GGA-PBEsol predicts that Mo$_3$WN$_4$ (P-6m2) has a mean atomic volume of 10 A^3/atom.
PET-OMat-S (machine-learned potential) predicts that Ni3AgN (Pm-3m) has a mean atomic volume of 11 A^3/atom.
GGA-PBEsol gives PbSnSeS (Pmm2) a mean atomic volume of 26 A^3/atom.
GGA-PBEsol predicts that Al$_2$In$_2$PAsSb$_2$ (Fmm2) has a mean atomic volume of 28 A^3/atom.